DD-RSH-CAM predicts that the point defect Va(S)^{0} (site 6 of 6) in Zn7S6Se [R3m, no. 160] (42-atom cell) has a calculated widest gap in the density of states around E_F of 3.010 eV and a calculated energy separation between the highest filled and lowest empty states of 3.010 eV.